Compound & Space group & Case & Functional & Remark & Result \\
\hline
isolated Ga adatom on Cl-covered Si(111) (Cl bound 1:1 to the top-layer Si atoms) & - & - & transition-state theory on rev-vdW-DF2 with r²SCAN+rVV10's prefactor & the same calculation in r2SCAN+rVV10 missed its lab check on barriers; only a scale, as the barrier is under 3 kT & rate constant k$_{hop}$(400 °C) per path, easiest direction 1.7e+11 s⁻¹ \\
reaction NH$_3$* → NH$_2$* + H* on Rh(211) precovered with 1.7 hfac per nm² & - & 1.78 nm² cell, hfac: hexafluoroacetylacetonate & optB88-vdW//rev-vdW-DF2 & the same calculation in rev-vdW-DF2 missed its lab check on clean surfaces' barriers; the layer has a lower arrangement that the search missed; the search may have missed a lower arrangement of the layer & activation energy (E$_a$) relative to the adsorbed reactant state 1.24 eV; reverse reaction barrier with respect to separately adsorbed products 1.15 eV \\
diamond(111), with one F on each top C atom & - & etch step (*C)3CF + HF(g) → (*C)2CF2 + *CH (HF breaking the C-C back bond), 0.88 nm² cell & HSE06-D3(BJ)//r²SCAN+rVV10 & not checked against measurements & energy of adsorption before reaction (negative = favourable) -0.07 eV; ΔE (separated reactants → product) 8.19 eV \\
a-SiO$_2$ (4.1 OH/nm²) & - & gain peak (mostly the bend of OH bonded to Si) in the infrared difference spectrum (after less before, reacting groups only, field normal to the surface, 20 cm-1 line width) of the step O-H* + SiMe3(OEt) → O-SiMe2(OEt)* + CH4, 1.5 nm² surface cell & r²SCAN+rVV10 & such values missed their lab check in r2SCAN+rVV10; one small patch, and a learned potential made the glass; the product may have lower forms & harmonic vibrational frequency 1210 1/cm \\
α-quartz germanium(IV) oxide & P3$_1$21 & substitutional yttrium on the germanium site (YGe), M$_{tot}$ = 2 μ_B at q = +1, M$_{tot}$ = 1 μ_B at q = 0 & DD-r²SCAN & it has rearranged away from the named sites; the same atoms are lower as another defect; the spin is unsure & E(+/0) - E$_{VBM}$ 2.51 eV; E$_{CBM}$ - E(+/0) 5.32 eV \\
HCOO on ruthenium(0001) with a chd precoverage of 1.3 per nm² & - & 1.59 nm² cell, chd: 1,3-cyclohexadiene & r²SCAN+rVV10//rev-vdW-DF2 & the same calculation in rev-vdW-DF2 missed its lab check on clean surfaces; the search may have missed a lower arrangement of the layer & formation energy E$_f$ with respect to gaseous H$_2$O, CH$_4$ and H$_2$ 0.62 eV \\
non-crystalline AlOF & - & ligand transfer F* + SiCl(CH3)3 → Cl* + SiF(CH3)3, which hands Cl to a top Al atom (originally bonded to 4 F and 2 O), 1.39 nm² supercell & transition-state theory on ωB97M-V//r²SCAN+rVV10 & r2SCAN+rVV10 missed its lab check on barriers; one site of one small amorphous model; the starting site has a lower form & log10 of the rate coefficient in s⁻¹ for crossing the activation barrier from the adsorbed state, 150 °C 0.4; log10 of the rate coefficient in s⁻¹ for crossing the activation barrier from the adsorbed state, 250 °C 2.8; log10 of the rate coefficient in s⁻¹ for crossing the activation barrier from the adsorbed state, 350 °C 4.3 \\
amorphous Ga-Zn-O with Ga:Zn = 1:5 & - & nearest metal to an H on metal at an O vacancy holding one H (charge +1) & LAK ΔSCF on r²SCAN geometries & not checked against measurements; a learned potential made the glass; without the cell's charged background, about 0.2 eV higher per unit of positive charge; some sites include a lasting rearrangement of the glass & average Ga 2p binding energy shift for 10 sites occupied by Ga, with respect to the Ga average in the defect-free film 0.30 eV; lower end of the range of Ga 2p binding-energy shifts ΔE$_b$ at 10 Ga sites (zero at the Ga mean of the film without defects) -0.52 eV; XPS binding-energy shift of Ga 2p from the gallium average in the defect-free film (highest value among 10 sites where the probed atom is Ga) 0.66 eV; average Zn 2p binding energy shift for 12 sites occupied by Zn, with respect to the Zn average in the defect-free film 0.31 eV; lower end of the range of Zn 2p binding-energy shifts ΔE$_b$ at 12 Zn sites (zero at the Zn mean of the film without defects) -0.12 eV; XPS binding-energy shift of Zn 2p from the zinc average in the defect-free film (highest value among 12 sites where the probed atom is Zn) 0.79 eV \\